Simulation summary

1. InAl4P4Sb (R3m): r²SCANh calculated minimum direct band gap 1.660 eV
2. Al4P2AsSb (P-4m2): GFN1-xTB (tight binding) lowest zone-centre optic mode frequency (negative when imaginary) 18.44 cm^-1
3. AuNO2F6 (P2/m, monoclinic), at 2 GPa: B3LYP calculated E_gap 4.2 eV
4. CdMgSSe (R3m, rhombohedral): r2SCAN lowest zone-centre optic mode frequency (negative when imaginary) 57.63 cm^-1, direction-averaged lattice contribution to the thermal conductivity at 300 K 9.646 W/m-K, phonon thermal conductivity perpendicular to the c-axis at 300 K 10.73 W/m-K, lattice thermal conductivity κL along c at 300 K 7.478 W/m-K, Tr(κL)/3 at 300 K with zero isotopic mass variance 9.997 W/m-K